DFT results

Calculations on the point defect $\mathrm{Pb_{In}}$ in InGa$_2$ in Fd$\bar{3}$m (1 in 8) with WC (remark: doubtful) yield a density of states within about 0.4 eV of the Fermi level of 0.466 states/eV per atom. Calculations on Sc$_7$As$_2$Te$_2$ in Imm2 with DFT-PBEsol (remark: doubtful: the average over energy may be far from the value at the Fermi level itself, and can even change the other way) yield a density of states within about 0.4 eV of the Fermi level of 1.029 states/eV per atom.